First-principles data

compound	system	method	remark	result
unsupported 8-cation-layer (001) slab cleaved from ferroelectric o-HfO$_{2}$ (Pca21)	polarization along c, 1 OH⁻ adsorbed on the positive surface and 1 H⁺ on the negative surface per 26 Å² cell	r²SCAN+rVV10	not checked against measurements	effective coordination number (ECoN) of cation layer 1 from the positive polar face 5.6; effective coordination number (ECoN) of cation layer 2 from the positive polar face 6.8; effective coordination number (ECoN) of cation layer 3 from the positive polar face 6.8; effective coordination number (ECoN) of cation layer 4 from the positive polar face 6.8; effective coordination number (ECoN) of cation layer 5 from the positive polar face 6.8; effective coordination number (ECoN) of cation layer 6 from the positive polar face 6.8
a free-standing (110) film of 8 cation layers cut from monoclinic (P21/c) Hf0.5Zr0.5O2	Hf and Zr in alternate planes, with 2 H2O taken up on each face per 38 Å² cell	r²SCAN+rVV10	not checked against measurements	mean effective coordination number CN_eff for cation plane 1 from the top surface and its counterpart from the bottom surface 6.4; mean effective coordination number CN_eff for cation plane 2 from the top surface and its counterpart from the bottom surface 6.85; mean effective coordination number CN_eff for cation plane 3 from the top surface and its counterpart from the bottom surface 6.7; mean effective coordination number CN_eff for cation plane 4 from the top surface and its counterpart from the bottom surface 6.7
unsupported 8-cation-layer (011) slab cleaved from ferroelectric o-ZrO$_{2}$ (Pca21)	bulk polarization along c, N in place of O on the positive termination and H⁺ bound to the negative one, 1 of each per 38 Å² cell	r²SCAN+rVV10	not checked against measurements	effective coordination number (ECoN) of cation layer 1 from the positive polar face 5.2; effective coordination number (ECoN) of cation layer 2 from the positive polar face 6.6; effective coordination number (ECoN) of cation layer 3 from the positive polar face 6.8; effective coordination number (ECoN) of cation layer 4 from the positive polar face 6.7; effective coordination number (ECoN) of cation layer 5 from the positive polar face 6.7; effective coordination number (ECoN) of cation layer 6 from the positive polar face 6.7